Computed values

the reaction SiCl2F* → SiCl2* + F* on Si-terminated NbSi2(10-12) by rev-vdW-DF2 (remark: not checked against measurements) → ΔE of reaction with adsorbates at infinite separation 0.17 eV
Ti(OH)₃-OSi(OH)₃ dissolved in water, unreacted, with the bond to be attacked shown as a dash by ωB97M-V/SMD//B3LYP-D4 → Ti–O(leaving group) Wiberg bond index 0.88, IAO atomic charge at the Ti centre 1.55 e, IAO charge on the leaving O -0.91 e, HOMO energy -11.263 eV, LUMO eigenvalue (state may have diffuse character) 0.496 eV
aqueous half-reaction [CrO3Cl]⁻ + 2 H2O + 3 H⁺ + 3 e⁻ ⇌ [CrCl(OH)3(H2O)2]⁻ by LC-ωPBE-D3(BJ)/SMD//B3LYP-D4 with no outer waters (remark: the same calculation in ωB97M-V/SMD missed its lab check; the method's mean absolute error on like measurements is 0.44 V) → standard electrode potential relative to the standard hydrogen electrode (SHE) 1.07 V
Si(100)-(2×1) with every dimer capped by one OH and one H, the OH groups aligned on one side of the row, C atom (in C4F5; bonded to 2 F and C; 1.1 Å above the adsorbate-free surface's top heavy atom) of reacted hexafluorobutadiene (split into C4F5 (on Si) and F (on Si)), adsorbed at an areal density of 0.85/nm² by r2SCAN on r2SCAN+rVV10 geometries (remark: other products may be lower; less sure, as electrons probably drifted into a level that the hole pulls down) → Bader charge of C with the core hole (hole charge included) 0.24 e, Bader electrons gained by the adsorbate upon core-hole creation (overestimates the charge transfer) 0.35
bare a-HfO₂ slab, etch step CF4(g) → CF3 (on 1 O) + F (on 1 Hf) (CF4 breaking its C-F bond), in-plane supercell area: 1.19 nm2 by transition-state theory on ωB97M-V//r2SCAN+rVV10 (remark: not checked against measurements; one patch of a glass that a learned potential made) → base-10 logarithm of the forward rate per unoccupied site in s⁻¹, from the gas at 1 Torr, 25 °C -22.2, base-10 logarithm of the forward rate per unoccupied site in s⁻¹, from the gas at 1 Torr, 250 °C -11.7, base-10 logarithm of the forward rate per unoccupied site in s⁻¹, from the gas at 1 Torr, 600 °C -6.0, log10 of the first-order rate constant in s⁻¹ for reaction of the adsorbed reactant at 25 °C -19.0, log10 of the first-order rate constant in s⁻¹ for reaction of the adsorbed reactant at 250 °C -5.6, log10 of the first-order rate constant in s⁻¹ for reaction of the adsorbed reactant at 600 °C 1.6
alpha-Al2O3 in R-3c, F on O's site next to a vacancy of O, charge 0, spin 1/2, about C1 symmetry, nucleus: F with 3 Al at 1.77 to 2.07 Å, part of the defect, 2.53 Å from the atom with the most spin by DD-PBE0 on HSE06 geometries → ¹⁹F isotropic hyperfine interaction A_iso 1151 MHz, anisotropic hf coupling A_aniso of ¹⁹F (A∥ = A_iso + 2A_aniso) 77.5 MHz, Voronoi atomic spin population ρ 0.087 electrons
SrPt2As2 in P4/nmm, r2SCAN structure by LAK + Boltzmann transport with a constant mean free path (remark: not checked against measurements) → relative resistivity change in a transverse magnetic field (orbital effect, averaged over three axes, B times mean free path of 100 T nm) 2.5 %, relative resistivity change in a transverse magnetic field (orbital effect, averaged over three axes, B times mean free path of 1000 T nm) 55 %, longitudinal orbital MR ratio [ρ(B) − ρ(0)]/ρ(0) at Bℓ = 100 T nm, three-axis mean 1.4 %, longitudinal orbital MR ratio [ρ(B) − ρ(0)]/ρ(0) at Bℓ = 1000 T nm, three-axis mean 19 %
H₃O⁺-assisted cleavage of the Si-Si bond in the silicon model cluster Si(SiH₃)₂(OH)-SiH₃ by HF in water, 3 more waters included explicitly, 1 mol dm⁻³ etchant with its components already associated, proceeds associatively by PBE0-D3(BJ)/SMD//B3LYP-D4 (remark: this method missed its lab check) → overall free-energy barrier ΔG‡ (25 °C, largest climb from the reactants or any earlier minimum) 126.0 kJ mol⁻¹, per-bond log10 TST rate (rate in s⁻¹) for 1 M preassociated etchant at T = 25 °C -9.3
H-covered 4H-SiC(0001), band of the Si-H stretch of SiH bonded to three C (one mode per cell) at the reacting site before the step SiH3(g) + H* → SiH4(g) (at a surface Si atom), slab model with a cell area of 1.0 nm² by rev-vdW-DF2 (remark: not checked against measurements) → IIR per cell (E ⊥ surface) 15 km/mol
Al substituting for Ni at the Σ3 (111)[1-10] symmetric tilt grain boundary in CsCl-type NiAl, most stable site, one antisite atom per 0.57 nm² by r2SCAN → nearest-neighbor Al-Ni distance from the antisite atom 2.25 Å, nearest-neighbour Al-Al distance of the antisite atom 2.56 Å, Voronoi-partitioned volume per atom for the Al antisite atom 13.2 Å^3
face-centered cubic elemental potassium, structure optimized with r2SCAN by PBEsol + Boltzmann transport with a constant mean free path (remark: the same calculation in r2SCAN missed its lab check) → apparent carrier conc. n_Hall at 295 K (from magnitude of avg. RH) 1.30 ×10²² cm⁻³, 295 K Hall mobility per nm of MFP 2.09 cm²/Vs
isolated neutral O–Zr atom pair, energies in the center-of-mass system, classical scattering by the repulsive branch of the lowest state identified by scalar-relativistic MP2 (remark: not checked against measurements; less sure, as one determinant describes the pair poorly) → momentum-transfer cross section at 300 eV 1.59 Å², momentum-transfer cross section at 1000 eV 0.787 Å²
alpha-quartz SiO2 in P3221 by r2SCAN+rVV10//rev-vdW-DF2 (remark: not checked against measurements) → ΔfG at T = 200 °C, harmonic, referenced to Si(s) + O₂(g) at p(O₂) = 1 bar -2.723 eV per atom, ΔfG at T = 300 °C, harmonic, referenced to Si(s) + O₂(g) at p(O₂) = 1 bar -2.660 eV per atom, ΔfG at T = 400 °C, harmonic, referenced to Si(s) + O₂(g) at p(O₂) = 1 bar -2.597 eV per atom
gaseous Co2(CO)8, name: dicobalt octacarbonyl by ωB97M-V//ωB97X-D3(BJ) (remark: the double hybrid and the other functionals disagree) → ionisation energy (vertical) 7.61 eV
CF₂O on the (110) surface of molybdenum by detailed balance with unit sticking on RPBE//rev-vdW-DF2 (remark: the same calculation in rev-vdW-DF2 missed its lab check on binding energies; some starts fell apart, so it may be short-lived) → log10 of the thermal desorption rate constant k_des in s⁻¹ at 200 °C 11.6, log10 of the thermal desorption rate constant k_des in s⁻¹ at 300 °C 12.4, log10 of the thermal desorption rate constant k_des in s⁻¹ at 400 °C 13.0
H diffusion into the Al-terminated RuAl(100) surface, the most weakly bound atom of an adsorbed layer of 9.8 H atoms/nm² (7 per cell), with the others left on the surface, from its most stable site on the surface to that up to 2.15 Å deep, no tunneling by rev-vdW-DF2 + harmonic transition-state theory (remark: not checked against measurements) → decimal logarithm of the rate constant k in reciprocal seconds at 200 °C 1.8, decimal logarithm of the rate constant k in reciprocal seconds at 300 °C 3.7, decimal logarithm of the rate constant k in reciprocal seconds at 400 °C 5.1